Simulation summary

C9H16N2O7S (No. 4) by r2SCAN+rVV10 → VB1–VB2 splitting 0.00 eV
Br2 Cs2 Ge1 I2 (No. 139) by r2SCAN+rVV10 → VB1–VB2 splitting 1.15 eV